{"compound": "reaction AlH(CH3)2* → AlH(CH3)* + CH3* on Al-terminated RuAl(100) precovered with 3.1 (Cp) per nm²", "system": "lateral cell area: 1.61 nm²", "method": "optB88-vdW//rev-vdW-DF2", "remark": "this method puts whole depositions too far uphill; an adsorbed state may be short-lived", "ΔE_rxn (species adsorbed separately) [eV]": 0.03}
{"compound": "amorphous gallium zinc oxide with an atomic Ga:Zn ratio of 2:1", "system": "Ga atom (bonded to 4 O; 3.82 Å from the defect) at an O vacancy (charge +2; the missing O was bonded to 3 Ga; nearest metals Ga at 1.7 Å, Ga at 1.9 Å, Ga at 2.5 Å, Ga at 3.3 Å and Zn at 3.3 Å)", "method": "HSE06 on r2SCAN geometries", "remark": "such values missed their lab check; a learned potential made the glass; includes a lasting rearrangement of the glass", "⁷¹Ga QCC (C_Q) [MHz]": 20.7}
{"compound": "cubic W", "space_group": "Im-3m, No. 229", "system": "random substitution of tungsten by antimony, concentration of 3.0 per 100 host sites", "method": "DFT (PBEsol)", "density ρ [g cm⁻³]": 19.3, "ΔV/V0 vs. the defect-free crystal with equal site count (uncertainty ≥ 0.5 percentage points) [%]": 0.8}
{"compound": "single Zr atom adsorbed at the B step edge (triangular microfacet) of Cu(111)", "method": "transition-state theory on r2SCAN+rVV10", "remark": "this method missed its lab check on barriers; the adatom is metastable, as it's lower once it enters or rearranges the surface; the prefactor is assumed, and may be tenfold off", "exchange rate per path for step descent at 25 °C [s⁻¹]": 7.9e+10}
{"compound": "gaseous NiMe2(cod)", "system": "name: (1,5-cyclooctadiene)dimethylnickel", "method": "G0W0@ωB97X-D3(BJ)//ωB97X-D3(BJ)", "remark": "not checked against measurements", "vertical ionization energy from occupied level 13 (counted from the HOMO, degenerate levels as one) [eV]": 12.8, "vertical ionization energy from occupied level 14 (counted from the HOMO, degenerate levels as one) [eV]": 13.0, "vertical ionization energy from occupied level 15 (counted from the HOMO, degenerate levels as one) [eV]": 13.4, "vertical ionization energy from occupied level 16 (counted from the HOMO, degenerate levels as one) [eV]": 13.8, "vertical ionization energy from occupied level 17 (counted from the HOMO, degenerate levels as one) [eV]": 14.4, "vertical ionization energy from occupied level 18 (counted from the HOMO, degenerate levels as one) [eV]": 14.8}
{"compound": "polar orthorhombic (Pca21) HfO₂ with La on 6.25% of the cation sites and compensating vacancies on 1.56% of the O sites", "system": "(111) film, equibiaxial strain +3%, one SQS realization, cell contents Hf₃₀La₂O₆₃", "method": "DFT-LDA", "remark": "not checked against measurements", "lattice parameter a [Å]": 5.272, "b-axis length [Å]": 5.070, "lattice parameter c [Å]": 5.088}
{"compound": "first transition state in the aqueous cleavage of the Si-O bond of SiH3-OH by F⁻", "system": "3 further explicit waters, etchant at 1 mol/L, associative path; at this point: Si-F forms", "method": "B3LYP-D4/C-PCM", "magnitude of the imaginary frequency ν‡ [cm-1]": 107}
{"compound": "single Al adatom on the diamond(111)–H surface at full termination, one H per top C site", "method": "r2SCAN+rVV10", "remark": "this method missed its lab check on metal adatoms", "adatom adsorption energy E_ads (gas-phase atom as zero, negative if bound) [eV]": -0.286}
{"compound": "β-Si3N4(0001) with 6.0 OH and 6.0 NH per nm²", "system": "etch step (*N)2(*NH)SiF + HCl(g) → (*N)2SiClF···*NH2 (HCl adding across the Si-N back bond (to *NH)), 1.50 nm² cell", "method": "HSE06-D3(BJ)//r2SCAN+rVV10 with a CCSD(T) cluster correction", "remark": "not checked against measurements; the surface is metastable, as it has a lower form", "adsorption energy ΔE_ads of the unreacted species (more negative = more strongly bound) [eV]": -0.35}
{"compound": "amorphous indium gallium oxide with an atomic In:Ga ratio of 2:1", "system": "In atom (bonded to 6 O; 3.26 Å from the defect) at an O vacancy holding one H (charge +1; as H on metal; the missing O was bonded to 1 In and 2 Ga; nearest metals Ga at 1.8 Å, Ga at 2.0 Å, In at 2.6 Å, In at 3.3 Å and In at 3.3 Å)", "method": "r2SCAN meta-GGA", "remark": "not checked against measurements; a learned potential made the glass; without the cell's charged background, about 0.2 eV higher per unit of positive charge; with the core hole its sign may differ", "initial-state chemical shift of the In 1s binding energy from its mean in the defect-free film [eV]": 0.27, "initial-state In 1s core-level binding energy shift relative to the same atom in the defect-free structure [eV]": 0.00}
{"compound": "the reaction Mo(CH2CHCH2)Cp(CO)2* → Mo(cyclo[CCHCHCHCH])(CH2CHCH2)(CO)2* + H* on Mo(321) precovered with 1.8 (Cp) per nm²", "system": "1.67 nm² cell", "method": "RPBE//rev-vdW-DF2", "transition-state energy referenced to the vapor-phase reactant [eV]": -0.12}
{"compound": "Sc interstitial in a-La₂O₃", "system": "charge +3 e, most stable site in each amorphous cell, cell-averaged", "method": "r2SCAN meta-GGA", "remark": "a learned potential made the glass", "Bader charge of Sc [e]": 2.05, "net spin moment [μ_B]": 0.0}
{"compound": "NiSi2", "space_group": "Fm-3m", "system": "dissolved Ti, rich limits set by the pure elements or spontaneous vacancies, ignoring other compounds", "method": "RPBE on r2SCAN geometries", "remark": "the same calculation in r2SCAN missed its lab check; this route is in doubt", "equilibrium Ea for Ni-vacancy-assisted diffusion from the ground-state site, Ni-rich [eV]": 6.17, "equilibrium Ea for Ni-vacancy-assisted diffusion from the ground-state site, Si-rich [eV]": 3.83}
{"compound": "amorphous phase of Al₂O₃", "system": "one triplet O2 molecule, at one cell's bottleneck, in a ring of 5 Al and 5 O atoms, centred 1.92 Å from the nearest atom of the undisturbed glass, closest contact O to Al 2.14 Å", "method": "PBE0-D3(BJ) on r2SCAN+rVV10 geometries", "remark": "not checked against measurements; a learned potential made the glass; the search can miss sites where the gas takes an electron or reacts; for the intact gas, which may also react with the glass; the gas is partly an ion, which semilocal DFT favours; some of the gas's spin passes to the glass; a lower path may be missing", "ETS − E_gas for permeation (TS: highest point of the easiest path through the glass, gas: free-gas reference state) [eV]": 4.33, "Ea for diffusion (highest transition state on the easiest route through the glass vs. the most stable site) [eV]": 3.61}
{"compound": "interstitial H in amorphous In2O3", "method": "r2SCAN + transition-state theory", "remark": "a learned potential made the glass; the activation energy is too high, to judge by measurements", "sample-to-sample standard deviation of the diffusion activation energy, charge +1, 100–400 °C [eV]": 0.09}
{"compound": "reaction H2O* + O* → 2 OH* on Si-terminated Mo3Si(110) precovered with 11.8 O per nm²", "system": "lateral cell area: 1.35 nm²", "method": "harmonic transition-state theory on rev-vdW-DF2", "remark": "this method missed its lab check on clean surfaces' barriers; the surface itself rearranges; the layer has a lower arrangement that the search missed; the layer rearranges into a higher form than its reference, and a lower one may exist", "log10 of the backward rate constant in site⁻¹ s⁻¹ at 300 °C and unit coverages": 3.6}
{"compound": "4H-SiC", "system": "H–As defect pair (Hᵢ–As_Si), at the k site of the Si sublattice, magnetization 1 μB (charge state +1) and 0 μB (charge state 0), metastable geometry in charge state 0", "method": "r2SCAN meta-GGA", "remark": "one charge is never the lowest (negative U); such barriers missed their lab check, and real ones can be far lower", "classical barrier for electron capture at charge state +1 (configuration-coordinate diagram) [eV]": 0.64, "ΔEb for e⁻ capture (Marcus), initial charge state +1 [eV]": 0.46, "classical hole capture barrier at charge 0 from the configuration coordinate diagram [eV]": 0.09, "Marcus barrier for hole capture in charge state 0 [eV]": 0.07}
{"compound": "(100) face of Si₀.₅Ge₀.₅, 2×1 reconstructed and covered with one hydrogen per dimer atom, after gaining 3.3 HF units per square nanometer", "system": "recoil ejection of SiHF from the surface, one run with SiHF recoiling as a unit at an initial 5.479 eV along the outward normal, bound to the surface by 2 Si–Ge bonds, its Si starting 3.13 Å below the uppermost atom, 1.22 nm² supercell at 0 K", "method": "r2SCAN molecular dynamics", "magnetic moment summed over the atomic spheres of the SiHF at 212.54 fs [μ_B]": 0.00, "magnetic moment summed over the atomic spheres of the SiHF at 275.54 fs [μ_B]": 0.00, "magnetic moment summed over the atomic spheres of the SiHF at 340.04 fs [μ_B]": 0.00}
{"compound": "freestanding anatase-phase (I41/amd) TiO₂ nanosheet with (101) faces and 6 cation layers", "system": "2 Sm_Ti and 1 V_O in a bare 2×1 cell of 39 Å², dopants in the first subsurface cation layer", "method": "one-shot HSE06 on r2SCAN+rVV10 orbitals and geometries", "remark": "not checked against measurements; the k-mesh can miss a band edge; 4f levels left out", "ionisation potential of the dopant-side surface [eV]": 7.82, "energy from the valence band maximum to the vacuum level at the far face [eV]": 8.39}
{"compound": "scission of the In-O linkage in In(OH)₂(H₂O)-OSn(OH)₃, a cluster model for an oxide containing In, Ga, Zn or Sn such as IGZO or ITO, by HF in water", "system": "3 additional explicit water molecules, 1 M etchant, pathway in which the metal first binds the incoming group", "method": "LC-ωPBE-D3(BJ)/SMD//B3LYP-D4", "remark": "this method missed its lab check; the change with temperature is unreliable; the metal has fewer neighbors than in many solids, so may react far more easily than its film; the metal may hold too few waters; ωB97M-V's barriers on metals are below measured ones; forms with a further bridge, which can be much lower, were left out", "base-10 logarithm of the per-bond Eyring rate in s⁻¹ at 80 °C and an etchant concentration of 1 mol L⁻¹": 6.2}
{"compound": "the aqueous cleavage of the Sn-O bond of Sn(OH)3-OSn(OH)3 (a cluster model of SnO2) by OH⁻", "system": "3 further explicit waters, etchant at 1 mol/L, hydrolysis", "method": "PBE0-D3(BJ)/SMD//B3LYP-D4", "remark": "this method missed its lab check; the change with temperature is unreliable; the metal has fewer neighbors than in many solids, so may react far more easily than its film; the metal may hold too few waters; ωB97M-V's barriers on metals are below measured ones; forms with a further bridge, which can be much lower, were left out", "base-10 logarithm of the per-bond Eyring rate in s⁻¹ at 80 °C and an etchant concentration of 1 mol L⁻¹": 6.4}
{"compound": "AlN", "system": "Al-site W (W_Al), charge -1, spin 2, about Cs symmetry, nucleus: Al with 4 N at 1.85 to 1.91 Å, 3.07 Å from the atom with the most spin", "method": "r2SCAN on HSE06 geometries", "remark": "sensitive to the k-mesh; the isotropic part lacks core polarization", "²⁷Al isotropic hyperfine coupling constant [MHz]": 8.91, "axial part b of the aluminum-27 hyperfine interaction (A∥ = A_iso + 2b) [MHz]": 0.79}
{"compound": "β-Ga₂O₃", "space_group": "C2/m, No. 12", "system": "Ga-site Mn (Mn_Ga), octahedrally coordinated Ga site, +1 charge state, spin with 3 unpaired electrons, without carrier scattering, averaged over crystal directions", "method": "PBEsol (partly with r2SCAN force constants) + T-matrix and Boltzmann transport", "remark": "the same calculation in r2SCAN missed its lab check on dopants that give free carriers; the defect's scattering is probably a little low; leaves out scattering by the defect's spin or reorientation", "κL at 300 K with 1 × 10¹⁷ defects/cm³ [W/m·K]": 17.0, "κ_lat(300 K) at a defect concentration of 1×10¹⁸ cm⁻³ [W/m·K]": 17.0, "κL at 300 K with 1 × 10¹⁹ defects/cm³ [W/m·K]": 16.9, "lattice thermal conductivity at 300 K for a defect concentration of 1 × 10²⁰ cm⁻³ [W/m·K]": 16.2, "lattice part of the thermal conductivity at 300 K with 1 × 10²¹ defects per cm³ [W/m·K]": 12.4}
{"compound": "gas-phase dissociative ionization e⁻ + AlMe(NMe2) → AlMe + NMe2⁺ (rearranged) + 2 e⁻", "method": "r2SCAN-D4//ωB97X-D3(BJ)", "remark": "not checked against measurements", "thermodynamic threshold energy at 0 K [eV]": 8.49}
{"compound": "Al₂SeTe₂ quintuple layer of α-In₂Se₃ type (Te-Al-Se-Al-Te from the top)", "system": "in a form with sixfold metals and the middle anion off-centre, on its own relaxed lattice", "method": "DFT (PBEsol)", "remark": "not checked against measurements; the gap closes away from the polar form, so it's sensitive to the k-mesh", "energy relative to the polar phase [meV per 5-atom cell]": 124.76}
{"compound": "reaction NiCp(NO)* + H* → Ni(NO)* + CpH* on Ni/Si-terminated NiSi(111) precovered with 2.6 H per nm²", "system": "lateral cell area: 1.16 nm²", "method": "RPBE//rev-vdW-DF2", "remark": "the layer rearranges into a higher form than its reference, and a lower one may exist; a lower path, on which other bonds change too, may exist; only an estimate, as no saddle converged; further bonds break past the saddle", "activation energy relative to the separately adsorbed reactants [eV]": 2.27}
{"compound": "α-cristobalite SiO2(101) with 4.9 single silanols per nm²", "system": "reaction O-H* + Ir(EtCp)(cod) → O-Ir(cod)* + EtCpH (first ligand exchange; cod = 1,5-cyclooctadiene), 1.63 nm² cell", "method": "r2SCAN+rVV10", "remark": "this method missed its lab check on barriers; the path ends above the lowest product, and the step's own rise may be far lower; the saddle may be that of another motion", "overall barrier height, largest energy difference between any state and a later, higher one, counting desorption [eV]": 2.45}
{"compound": "H₃O⁺-assisted hydrolysis of the Sn–N bond of Sn(OH)₃-NHSn(OH)₃ (a model cluster for the oxidized tin nitride surface) in water", "system": "hydrolytic pathway, 1 M etchant, 3 added explicit waters", "method": "ωB97M-V/SMD//B3LYP-D4", "remark": "this method missed its lab check; rough, as its top isn't a saddle; the metal has fewer neighbors than in many solids, so may react far more easily than its film; the metal may hold too few waters; ωB97M-V's barriers on metals are below measured ones; forms with a further bridge, which can be much lower, were left out", "ΔG‡ component at 25 °C from the electronic energy in vacuum [kJ mol⁻¹]": 44.0, "continuum solvation contribution to the Gibbs energy of activation at 25 °C [kJ mol⁻¹]": 24.5, "ZPE part of the Gibbs barrier (25 °C) [kJ mol⁻¹]": -4.0, "ΔH‡_thermal (25 °C, excl. ZPE) [kJ mol⁻¹]": -2.6, "entropy term (-TΔS) of the free energy barrier at 25 °C [kJ mol⁻¹]": 5.0}
{"compound": "Si(100)-(2×1), with one Br on each dimer atom", "system": "one impact of a neutral 25 eV Ne atom, incident along the normal, on a line that passes 0.93 Å from Br 2.1 Å above the top and 0.70 Å from Si at the top, slab at 0 K, depths below the host's highest atom, negative above it", "method": "r2SCAN molecular dynamics", "remark": "one trajectory, not a mean", "PE gain (t = 250.5 fs) [eV]": 12.10, "PE gain (t = 586.5 fs) [eV]": 7.89}
{"compound": "cubic HfC", "space_group": "Fm-3m, No. 225", "system": "Y diffusing by the vacancy mechanism, substitutional on the Hf site, paired with V_Hf", "method": "r2SCAN meta-GGA", "remark": "not checked against measurements", "Eb(solute–vacancy), with Eb > 0 for attraction [eV]": 0.82}
{"compound": "Si vacancy near the SiO₂/relaxed Si₀.₂₅Ge₀.₇₅(001) interface", "system": "1.0 Å into the Si0.25Ge0.75 from interface 1, at a site bonded to 1 Ge + 1 O + 2 Si", "method": "HSE06 hybrid DFT", "remark": "one site in one model; its rebonding leaves an atom further out short of a bond", "net spin moment of the cell at charge 0 [μ_B]": 0.00, "smallest O-Si spacing across the vacancy for defect charge 0 [Å]": 1.65}
{"compound": "Cl atom loss from gaseous ScCl₂(NiPr₂) to form ScCl(NiPr₂)", "method": "PBE0-D3(BJ)//ωB97X-D3(BJ)", "remark": "not checked against measurements", "bond dissociation energy D_0 [eV]": 5.32}